Calculated properties

Task: estimate the PBEsol, with HSE06's band energies result for CuAl3P2Se2 in P-4m2.
Answer: acoustic-phonon share of the inverse hole mobility 1/μh (nearest 5%) 5 %, momentum scattering time of holes 31 fs, hole mobility parallel to the c axis of a uniaxial crystal 35 cm2/V·s, mobility of holes along the most favourable axis, computed using full matrix elements 61 cm2/V·s, magnitude of the Seebeck coefficient at a hole concentration of 10¹⁸ cm⁻³ in that model 510 μV/K and m*_DOS,h (HSE06 bands) 1.40 m_e

Task: estimate the hybrid DFT (HSE06) result for LiNd6O4(BO3)3F2 in C2/c (remark: 4f levels left out).
Answer: calculated bandgap energy 5.99 eV

Q: What does r²SCAN+rVV10 give for scheelite-type NaYMo2O8 in I-4?
A: The ρ is 4.82 g/cm3, the decomposition energy (negative if stable) is -57 meV/atom and the cohesive energy is 6.02 eV/atom.

Task: estimate the r²SCAN+U result for MgFeCrO4 in Imma (remark: without scattering by spins).
Answer: lattice thermal conductivity along the a axis at room temperature from the Boltzmann transport equation with r2SCAN+U 30.73 W m-1 K-1, r2SCAN+U phonon thermal conductivity in the b direction at room temperature from the Boltzmann transport equation 34.09 W m-1 K-1, κph ∥ c (300 K, BTE, r2SCAN with Hubbard U) 31.52 W m-1 K-1, largest eigenvalue of κ_lat (r2SCAN+U, phonon BTE, T = 300 K) 34.09 W m-1 K-1 and κl,avg (300 K, isotopically pure, BTE, r²SCAN+U) 32.43 W m-1 K-1